Computed values

Task: estimate the PET-OMAD, Reuss's bound at 300 K (on a structure that the potential relaxed and DFT didn't) result for tetragonal BaCu2O2 [I41/amd].
Answer: Reuss bulk modulus at 300 K by a learned potential 68 GPa

Task: estimate the DFT (r2SCAN) result for orthorhombic Sn2(PO4)Cl [Ama2].
Answer: density 4.28 g/cm³, energy above competing phases -9 meV/atom and cohesive energy 4.66 eV/atom

Task: estimate the DFT (r2SCAN) result for trigonal MoPdP8 [P-31c].
Answer: formation energy -0.31 eV per atom

Task: estimate the r2SCANh result for tetragonal ordered K0.5Li0.5MgP [P4/nmm].
Answer: theoretical band gap 2.71 eV

Task: estimate the DFT-PBE result for cubic Ba3Sb [Pm-3m].
Answer: formation energy -0.51 eV per atom

Task: estimate the DFT (r2SCAN) result for hexagonal YCoNi4 [P-6m2].
Answer: density 7.90 g/cm³ and cohesive energy 4.78 eV/atom

Q: What does DFT (r2SCAN) give for monoclinic Li2TiSiO5 [C2/c]?
A: The density is 3.05 g/cm³, the energy above competing phases is 66 meV/atom and the cohesive energy is 5.85 eV/atom.

Q: What does r2SCAN+rVV10 give for cubic Na3SbSe4?
A: The density is 4.11 g/cm³, the energy above competing phases is -5 meV/atom and the cohesive energy is 3.00 eV/atom.

Q: What does HSEsol give for orthorhombic Ag2Se [P212121]?
A: The net magnetic moment is 0.00 μB per atom.

Q: What does r2SCAN+rVV10 give for BiPoF [P3m1]?
A: The density is 9.36 g/cm³, the energy above competing phases is 122 meV/atom and the cohesive energy is 3.11 eV/atom.

Q: What does DFT-PBE give for monoclinic Cs2Au2Se3 [C2/c]?
A: The formation energy is -0.70 eV per atom.

Task: estimate the r2SCAN+rVV10 result for monoclinic RbAuCl2 [C2/m].
Answer: volume 29.7 Å³ per atom

Task: estimate the DFT-PBE result for rhombohedral MgAg5Ga3 [R-3c].
Answer: volume 17.9 Å³ per atom

Q: What does DFT (r2SCAN) give for CuMnVO6 [P3]?
A: The volume is 9.5 Å³ per atom.

Q: What does DFT (r2SCAN) give for triclinic LiOH [P1]?
A: The density is 1.71 g/cm³, the energy above competing phases is 34 meV/atom and the cohesive energy is 3.86 eV/atom.
When LiOH (P4/nmm) is measured, the cohesive energy is 1111.1 kJ/mol (standard enthalpy of atomisation at 298 K). When LiOH (tetragonal, P4/nmm) is measured, the density is 1.45 g/cm³.

Q: What does r2SCAN+U give for Rb2CoO3 [Cmcm]?
A: The density is 3.87 g/cm³ and the energy above competing phases is -35 meV/atom.